Computed values

## CeO6Ra2Ru in Fm-3m
r²SCAN results
energy of formation: -2.69 eV/atom

## Ag16Al8B7PSe32 in P-4
r2SCANh results
volume: 22.2 Å³/atom

## zinc diselenide in P42/m
HSE results
theoretical least direct gap: 2.31 eV

## ReV2 in I4/mmm, interstitial hydrogen atom (H_i)
BEEF-vdW results
remark: in a cell of 12 atoms
binding energy of one added H atom: -0.16 eV
volume that one added H atom takes up: 2.6 Å³

## HgIn14Se14 in R3
GGA-PBEsol results
net moment: 0.00 μB/atom

## Ge7Si in P-43m
HSE results
theoretical band gap: 0.83 eV

## BaIn2Te2Se2 in Pnma
r2SCAN+rVV10 results
net moment: 0.00 μB/atom

## C5Zr8 in R-3m
r²SCAN results
energy of formation: -0.83 eV/atom